{"formula": "PrDyO2Te", "sg": "No. 129", "xc": "r2SCAN", "ΔH_f [eV atom⁻¹]": -3.20}
{"formula": "CaAg2Au3", "sg": "P6/mmm", "xc": "r2SCAN", "ΔH_f [eV atom⁻¹]": -0.34}
{"formula": "La3Ru4I", "sg": "P-6m2", "xc": "r2SCAN+rVV10", "ΔH_f [eV atom⁻¹]": -0.41}
{"formula": "TiS3", "sg": "P21/m", "xc": "r2SCAN+D4", "ΔH_f [eV atom⁻¹]": -1.16}